## MgCd2ZnTe4 (space group #8)
MS2 results
mean electron effective mass: 0.11 m_e

## lithium hafnate (Li2HfO3) (space group #15)
DFT-PBE results
mean electron effective mass: 0.72 m_e

## Sc8InGaAl2N12 (space group P-1)
DFT-r2SCAN results
remark: doubtful
mean electron effective mass: 0.42 m_e

## 1T-hafnium disulphide
DFT (LDA) results
mean electron effective mass: 0.52 m_e